First-principles data

## Nb4Mo11B20 [Immm, orthorhombic]
r2SCAN meta-GGA results
maximum ρλ over the transport axes: 16.4 ×10⁻¹⁶ Ω m²

## Mn3Ni5 [Cmmm, orthorhombic]
r2SCAN meta-GGA results
maximum ρλ over the transport axes: 17.7 ×10⁻¹⁶ Ω m²
transport spin polarisation: 28 %

## PrPdSb [P63/mmc, hexagonal]
r2SCAN meta-GGA results
maximum ρλ over the transport axes: 111 ×10⁻¹⁶ Ω m²

## La2CuZnO6 [R-3, rhombohedral]
r2SCAN meta-GGA results
maximum ρλ over the transport axes: 52.2 ×10⁻¹⁶ Ω m²
transport spin polarisation: 100 %

## Mg14NiSn [Amm2, orthorhombic]
r2SCAN meta-GGA results
maximum ρλ over the transport axes: 18.9 ×10⁻¹⁶ Ω m²

## Ti2Nb3B6 [Cmmm]
r2SCAN meta-GGA results
maximum ρλ over the transport axes: 30.2 ×10⁻¹⁶ Ω m²

## Ca8RhSn2 [C2/m, monoclinic]
r2SCAN meta-GGA results
maximum ρλ over the transport axes: 86.9 ×10⁻¹⁶ Ω m²

## Ir2Al5 [P63/mmc, hexagonal]
r2SCAN meta-GGA results
maximum ρλ over the transport axes: 85.9 ×10⁻¹⁶ Ω m²

## Sc2ZrGa6 [P6/mmm, hexagonal]
r2SCAN meta-GGA results
maximum ρλ over the transport axes: 25.0 ×10⁻¹⁶ Ω m²

## Sc5NpN6 [C2/m, monoclinic]
r2SCAN meta-GGA results
maximum ρλ over the transport axes: 36.7 ×10⁻¹⁶ Ω m²

## Ba2PdAuAl6 [R-3m]
r2SCAN meta-GGA results
maximum ρλ over the transport axes: 34.0 ×10⁻¹⁶ Ω m²

## LaNi2P4 [I4/mmm]
r2SCAN meta-GGA results
maximum ρλ over the transport axes: 37.6 ×10⁻¹⁶ Ω m²